Computed values

According to r²SCAN + SOC, CrNi3Se2S2 [Cmm2] has a magnetocrystalline anisotropy constant of 0.014 MJ/m³ and a magneto-crystalline anisotropy energy E_MCA of 0.0033 meV per magnetic atom.
According to HSE06 + SOC, the InP/In0.875Ga0.125P0.75Sb0.25 interface, pseudomorphic on InAs(001) has a conduction band offset (second layer relative to the first layer) of -0.030 eV and a computed bandgap of the second layer of 0.636 eV.
At the r²SCAN+rVV10 with HSE06 band edges level, Gd on Cd's site in wurtzite CdSe [P63mc] (in the growth that favours it most) (remark: further charges may be stable) shows a midgap formation energy of 0.44 eV.
According to r²SCAN+rVV10, 197Au Mössbauer spectroscopy of AuGe2S2 [C2/m] has a ΔEQ(Au) of -3.70 mm/s, an Au-site Vzz of -34.9 ×10²¹ V/m² and an EFG asymmetry parameter η at the Au site of 0.01.
At the r²SCAN level, 197Au Mössbauer spectroscopy of ZnAu2Ba5 [I4/mcm] shows a ΔEQ(Au) of 1.25 mm/s, an Au-site Vzz of 10.2 ×10²¹ V/m² and an EFG asymmetry parameter η at the Au site of 0.99.
According to r²SCAN + SOC, ScBa3Te5 [P6_3/mcm] (remark: The undoped crystal's own electrons and holes change the coefficient by 10 μV/K or more up to 10²⁰ per cm³ at 300 K, up to 10²¹ at 600 K and up to 10²¹ at 900 K, and the second set's often at heavier doping and lower temperature too. Those values, of which some even have their sign reversed, hang on the overlap, and on giving electrons and holes the same relaxation time. r2SCAN can close a real gap. HSE06 gives these bands no gap) has an intrinsic Seebeck coefficient at 600 K with DOS scattering of 69 μV K⁻¹.
At the r²SCAN + SOC level, Co5V2Ta [I4/mmm] shows an orbital magnetic moment of tantalum with spins along c of 0.035 Bohr magnetons and an orbital moment of Ta for a-axis magnetisation of 0.043 Bohr magnetons.
At the r²SCAN level, amorphous Zr56Cu37Al7 (remark: a learned potential made the glass) shows an E-modulus of 68.404 GPa.
At the r²SCAN with HSE06 band edges level, a substitutional manganese impurity at the scandium site in Sc2S3 [C2/m] (site 2a at 0 0 0, in the growth that favours it most) shows a midgap formation energy of 0.27 eV.
According to r²SCAN+rVV10, Se0.53Te0.3As0.17 glass has an energy of formation ΔEf of 0.042 eV per atom.
At the HSE06 + SOC level, electron carriers in C5H6BiCl4N [Cc] shows a maximum power factor divided by relaxation time at 900 K of 9.9 ×10¹⁰ W/(m K² s).
According to r²SCAN, ScIrAs [P-62m] has a size of the Ir NMR quadrupolar coupling CQ of 128 MHz and a highest nuclear quadrupole resonance frequency of iridium of 66.0 MHz.
At the r²SCAN + SOC level, AgMnY2C [P4/mmm] shows an orbital magnetic moment of manganese with spins along c of 0.003 Bohr magnetons, an orbital moment of Mn for a-axis magnetisation of 0.002 Bohr magnetons and an orbital moment of Ag for a-axis magnetisation of -0.003 Bohr magnetons.
At the r²SCAN+U shifted to the HSE06 gap level, Ti2Mn2BiSr3O12 [C2/m] shows an optical constant n at 589 nm of 2.85.
At the r²SCAN level, Co3YO6 [C2/m] shows a ΔE_hull of 10 meV atom⁻¹.
According to r²SCAN, Au2AgIrBa8 [P2/m] has a second-order elastic constant C33 of 27.5 GPa.
At the r²SCAN level, AgLaCa [I4mm] shows a size of the La NMR quadrupolar coupling CQ of 31.2 MHz, a highest nuclear quadrupole resonance frequency of lanthanum of 6.70 MHz and an Ag-site Vzz of 1.39 ×10²¹ V/m².
According to r²SCAN, AlLa2Ge [Amm2] has a ΔEf of -0.75 eV per atom.
At the r²SCAN+rVV10 level, Au3AgS2 [R-3m] shows an Au-site Vzz of -47.3 ×10²¹ V/m², an EFG asymmetry parameter η at the Au site of 0.04, a size of the Au NMR quadrupolar coupling CQ of 626 MHz and a highest nuclear quadrupole resonance frequency of gold of 313 MHz.
According to r²SCAN + SOC, CuYS2 [P2_12_12_1] (remark: The undoped crystal's own electrons and holes change the coefficient by 10 μV/K or more up to 10¹⁸ per cm³ at 900 K, and the second set's often at heavier doping and lower temperature too. Those values hang on the gap, and on giving electrons and holes the same relaxation time. r2SCAN usually makes a gap too narrow. HSE06 gives these bands a gap of 2.10 eV) has an intrinsic Seebeck coefficient at 600 K with DOS scattering of -1053 μV K⁻¹.
At the HSE level, Al on Ge's site next to interstitial H in α-quartz GeO2 [P3121] shows a net spin moment at charge +1 of 1 Bohr magnetons and a net spin moment at charge 0 of 0 Bohr magnetons.
At the r²SCAN+rVV10 level, Pm-3m ScRh3(100) on I41md NbP(001) (remark: the work of separation and contact potential missed their lab checks) shows a separation work of 4.08 J/m2, a shortest interatomic distance across the interface of 2.24 Å and a work function of the film minus that of the substrate of 0.38 eV.
At the r²SCAN+rVV10 level, BiCaF6 [C2/m] shows a net magnetization of 0.00 μ_B/atom.
At the HSE06 + SOC level, ordered Bi2Te1.5Se1.5 [R3m] shows an intrinsic a-axis thermopower at 300 K of 3 μV K⁻¹, an intrinsic a-axis thermopower at 600 K of -18 μV K⁻¹, an intrinsic a-axis thermopower at 900 K of -36 μV K⁻¹, an undoped thermopower at 600 K with ∇T along c of 314 μV K⁻¹ and an undoped thermopower at 900 K with ∇T along c of 288 μV K⁻¹.
According to r²SCAN with HSE06 band edges, a substitutional chlorine impurity at the oxygen site in Bi2Sr2O7 [Imma] (site 8h at 0 0.09 0.27, in equilibrium with the phases into which the crystal would decompose) (remark: further charges may be stable) has a midgap formation energy of 1.02 eV.
At the r²SCAN with HSE06 band edges level, a substitutional aluminum impurity at the zinc site in ordered Cd0.5Zn0.5O [Pna2_1] (in the growth that favours it most) (remark: further charges may be stable; Its formation energy is below zero at every Fermi level, so either the crystal takes up this defect in bulk, or a competing phase that would limit it isn't listed) shows an E_form at the VBM (q = 0) of -0.48 eV.
At the r²SCAN+rVV10 shifted to the HSE06 gap level, C20H24N2O6 [P-1] shows an Abbe number Vd of 4.8.
At the r²SCAN level, Sn4La10O3 [I4/mmm] shows an a* coordinate in CIELAB color space of 3.
At the r²SCAN+U level, FeMn2O4 [C2/c] shows a K0 of 163 GPa.
According to r²SCAN, Ga8Ir2Mn [C2/m] has an Ir-site Vzz of 12.9 ×10²¹ V/m² and an EFG asymmetry parameter η at the Ir site of 0.66.
At the r²SCAN + SOC level, GaFe2CrN [C2/m] shows an orbital magnetic moment of chromium with spins along [1 0 −0.53] of -0.008 Bohr magnetons, an orbital magnetic moment of iron with spins along [1 0 −0.53] of 0.054 Bohr magnetons, an orbital magnetic moment of gallium with spins along [1 0 −0.53] of -0.004 Bohr magnetons, a m_orb(Cr) for M ∥ b of -0.006 Bohr magnetons, a m_orb(Fe) for M ∥ b of 0.049 Bohr magnetons and a m_orb(Ga) for M ∥ b of 0.002 Bohr magnetons.
According to r²SCAN+rVV10, the 193Ir Mössbauer spectrum of PtIr2Te6 [C2/m] has a ΔEQ(Ir) of -1.45 mm/s, an Ir-site Vzz of -9.23 ×10²¹ V/m² and an EFG asymmetry parameter η at the Ir site of 0.31.